Simulation summary

Task: estimate the r²SCAN+rVV10 result for the reaction [C5H7O2]* + Hf(MeCp)2Me(OMe) → Me* + [C5H7O2]Hf(MeCp)2(OMe)* (Hf(MeCp)2Me(OMe) = methoxo(methyl)bis(methylcyclopentadienyl)hafnium) at a full inhibitor layer of acetylacetone (enol) (bound by Hacac + OH* → C5H7O2* + H2O; 3.3 per nm²) on amorphous HfO2 film surface with an areal OH density of 6.7/nm² (1.19 nm² surface unit cell) (remark: an unconfirmed saddle; one patch of a glass that a learned potential made).
Answer: shorter reacting Hf-O distance at the transition state 2.12 Å, longer of the two reacting Hf-O distances at the TS 4.31 Å, shorter reacting C-Hf distance at the transition state 2.54 Å and longer of the two reacting C-Hf distances at the TS 2.66 Å

Task: estimate the r²SCAN+rVV10 result for the reaction [CH3O3S]* + HfCp(NMe2)3 → NMe2* + [CH3O3S]Hf(C5H5)(NMe2)2 (HfCp(NMe2)3 = (cyclopentadienyl)tris(dimethylamido)hafnium) at a full inhibitor layer of methanesulfonic acid (bound by MeSO3H + OH* → CH3SO3* + H2O; 3.4 per nm²), less one molecule per cell, on amorphous SiO2 film surface with an areal OH density of 4.1/nm² (1.45 nm² surface unit cell) (remark: one patch of a glass that a learned potential made; the slab has a lower form).
Answer: reacting Hf-O distance at the transition state 2.79 Å, reacting N-Si distance at the transition state 1.84 Å, reacting Hf-N distance at the transition state 2.55 Å and reacting O-Si distance at the transition state 2.30 Å